PBE0@PBE predicts that rhombohedral RbLaF4 [R-3m] ((0001) in-plane biaxial strain of +1.6%) (remark: doubtful: the result may have an error that comes from the set-up or the analysis) has a calculated band-gap energy of 11.60 eV.
SCAN predicts that a sheet of Sn2Pb2S3Te has a calculated band-gap energy of 0.31 eV.
DFT (PBE) gives trigonal In4PAsSb2 [P3m1] ((0001) in-plane biaxial strain of -2.25%) a calculated band-gap energy of 0.00 eV.
DFT (r2SCAN) predicts that trigonal V2N [P-3m1] has a calculated band-gap energy of 0.00 eV.
PW91 predicts that tetragonal Li5AgO2S [P4/mmm] has a calculated band-gap energy of 2.56 eV.
DFT (PBE) gives an atomically thin sheet of P a calculated band-gap energy of 0.92 eV.
WC predicts that trigonal MgZn5O6 [P-3m1] (under uniaxial strain of -1% in the [11-20] direction) has a calculated band-gap energy of 1.51 eV.
r2SCAN+rVV10 predicts that HfGeSi2O8 [P3m1] has a calculated band-gap energy of 4.64 eV.
DFT (PBE) predicts that trigonal GaAlAs2 [P3m1] (constrained to the GaAlP2 lattice) has a calculated band-gap energy of 1.16 eV.
DFT (PBE) predicts that hexagonal SnSiO4 [P63] ((0001) in-plane biaxial strain of -2%) has a calculated band-gap energy of 2.99 eV.
AM05 predicts that trigonal Cu2ScGaO4 [P-3m1] has a calculated band-gap energy of 1.08 eV.
MS2 predicts that cubic Si7C [P-43m] ((001) in-plane biaxial strain of -3%) has a calculated band-gap energy of 0.00 eV.
GW (G₀W₀@PBE) predicts that cubic BaTiO3 (pressurized to 2 GPa) has a calculated band-gap energy of 2.96 eV. In the lab, BaTiO3 (Pm-3m) at ambient pressure shows a band gap of 3.41 eV (thermal gap from high-temperature equilibrium conductivity (above 600 C), conductivity minimum vs PO2).
DFT (LDA) predicts that tetragonal ZrTiS4 [P-4m2] (remark: doubtful: the gap is so narrow that the bands may be crossed or inverted) has a calculated band-gap energy of 0.11 eV.
DFT (r2SCAN) predicts that orthorhombic CaMgHfGe2 [Cmmm] (+2% biaxial (001) strain at constant perpendicular cell length) has a calculated band-gap energy of 0.00 eV.
DFT (PBE) gives trigonal CdSiP2 [P3m1] a calculated band-gap energy of 0.00 eV. In the lab, CdSiP2 (I-42d) shows a band gap of 2.2 eV.